Formula, Symmetry, System, Theory, Remark, Result
monoclinic Sc2Au2Zn3, C2/m, "neutral Zn_i, simulation box of 28 atoms", PBEsol, -, density of electronic states g(E) within roughly 0.4 eV on either side of the Fermi level 0.500 states/eV per atom
tetragonal Hf2Zr2Ir2CoNi, P-4m2, -, r2SCAN+rVV10, -, density of electronic states g(E) within roughly 0.4 eV on either side of the Fermi level 0.678 states/eV per atom; spin polarization near the Fermi level 7.53 %; maximum site-projected spin moment 1.736 μB
trigonal Nb3VN4, P3m1, "neutral v_Nb (site 3 of 3), simulation box of 32 atoms", r2SCAN-L, -, density of electronic states g(E) within roughly 0.4 eV on either side of the Fermi level 0.550 states/eV per atom
fluorite protactinium dioxide, -, "Zr_Pa, 1 of 8 replaced", r2SCAN, -, density of electronic states g(E) within roughly 0.4 eV on either side of the Fermi level 0.795 states/eV per atom
rhombohedral W3Mo3Al2, R32, "neutral V_Mo, simulation box of 32 atoms", rev-vdW-DF2, -, density of electronic states g(E) within roughly 0.4 eV on either side of the Fermi level 0.509 states/eV per atom
rhombohedral CaMnIn4S8, R3m, "Ti_In (4-fold site), 1 of 8 replaced", LDA, not the ground state, density of electronic states g(E) within roughly 0.4 eV on either side of the Fermi level 0.227 states/eV per atom; spin polarization near the Fermi level 38.55 %; total spin moment per cell 10.78 μB; maximum site-projected spin moment 4.412 μB
CaPdIn5, P4/mmm, "neutral Pd vacancy, 28-atom cell", PBEsol, -, density of electronic states g(E) within roughly 0.4 eV on either side of the Fermi level 0.381 states/eV per atom
WSi7C8, Pm, "B substituting for C (site 2 of 8), 1 in 16", OFR2, -, density of electronic states g(E) within roughly 0.4 eV on either side of the Fermi level 0.176 states/eV per atom
Ba2Pt5Ga4, Fmmm, -, HSE06, -, density of electronic states g(E) within roughly 0.4 eV on either side of the Fermi level 0.311 states/eV per atom
trigonal CsMnVCl6, P312, -, optPBE-vdW, -, density of electronic states g(E) within roughly 0.4 eV on either side of the Fermi level 0.473 states/eV per atom; spin polarization near the Fermi level 100 %; maximum site-projected spin moment 4.380 μB
La2Cu3Si, P63/mmc, -, PBEsol, -, density of electronic states g(E) within roughly 0.4 eV on either side of the Fermi level 0.430 states/eV per atom; Hill-averaged shear modulus GH 48.20 GPa; modulus of elasticity (Hill average) 122.9 GPa; elastic stiffness c11 147.7 GPa; elastic stiffness c12 64.19 GPa; elastic stiffness c13 54.75 GPa
orthorhombic CrAg3S4, Fmm2, -, OFR2, -, density of electronic states g(E) within roughly 0.4 eV on either side of the Fermi level 0.379 states/eV per atom; spin polarization near the Fermi level 64.26 %; maximum site-projected spin moment 1.315 μB